Simulation summary

Task: estimate the r2SCAN meta-GGA result for La6IrAg5 (Cmmm).
Answer: mean interband ε2 from 800 to 2500 nm 29

Task: estimate the r2SCAN meta-GGA result for CaRhBi (Pnma).
Answer: mean interband ε2 from 800 to 2500 nm 26